r2SCAN meta-GGA gives CrFe2Ni5 [I4/mmm] (-3% biaxial strain in the (001) plane) (remark: doubtful: it relaxed to a cell whose proportions differ from the given one's by over 8%) a theoretical energy band gap of 0.00 eV.